We ran r2SCAN on tetragonal Ag2 Cd1 Ge1 S4 (I-42m) (at a temperature of 300 K) and found that its cubic forces at classical thermal displacements percent of harmonic is 22, its four phonon percent of heat carrying phonons scattering is 35 and its tunnelling percent of conductivity is 22.
We ran r2SCAN on tetragonal Ba2 F1 O3 Rh1 (P4/nmm) (at a temperature of 300 K) and found that its cubic forces at classical thermal displacements percent of harmonic is 20, its four phonon percent of heat carrying phonons scattering is 12 and its tunnelling percent of conductivity is 8.
When monoclinic nickel zirconium sulfide NiZr2S4 (Cm) (at a temperature of 600 K) is calculated with r2SCAN, the cubic forces at classical thermal displacements percent of harmonic is 25, the four phonon percent of heat carrying phonons scattering is 8 and the tunnelling percent of conductivity is 3.
When orthorhombic ordered Sn0.5Ge0.5S (Pmc21) (at a temperature of 300 K) is calculated with r2SCAN+rVV10, the cubic forces at classical thermal displacements percent of harmonic is 20, the four phonon percent of heat carrying phonons scattering is 9 and the tunnelling percent of conductivity is 4.
We ran r2SCAN+U on V2WO6 (P42/mnm) (at 600 K) and found that its cubic forces at classical thermal displacements percent of harmonic is 22, its four phonon percent of heat carrying phonons scattering is 9 and its tunnelling percent of conductivity is 17.
We ran r2SCAN+rVV10 on monoclinic Ge1 S7 Sb4 (P21/m) (at a temperature of 300 K) and found that its cubic forces at classical thermal displacements percent of harmonic is 17, its four phonon percent of heat carrying phonons scattering is 13 and its tunnelling percent of conductivity is 20.
When GaPSe3S (P1) (at 600 K) is calculated with r2SCAN+rVV10, the cubic forces at classical thermal displacements percent of harmonic is 23, the four phonon percent of heat carrying phonons scattering is 17 and the tunnelling percent of conductivity is 3.
When NpOCl4 (I4/m) (at 300 K) is calculated with r2SCAN+rVV10, the cubic forces at classical thermal displacements percent of harmonic is 19, the four phonon percent of heat carrying phonons scattering is 23 and the tunnelling percent of conductivity is 4.